DFT results

amorphous InGaZnO4 (cooled at 270 K/ps), Zn atom (with a share of the trapped electrons; neighbours O at 2.13, 2.15, 2.17 and 2.18 Å; nearest metal In at 2.64 Å; 2.59 Å from the defect) at interstitial H (charge -1; as a hydroxyl; nearest metals Ga at 2.5 Å, Ga at 2.6 Å, Zn at 2.6 Å, Ga at 2.8 Å and Zn at 2.9 Å) by HSE06 ΔSCF on r2SCAN geometries (remark: not checked against measurements; a learned potential made the glass; it may ionize in a larger cell; metals trap two of the electrons, and in HSE06 such forms are almost never as stable as charge +1; without the cell's charged background, about 0.2 eV higher per unit of positive charge) → core-electron binding energy shift ΔCEBE of Zn 2p from the Zn mean in the defect-free film 0.12 eV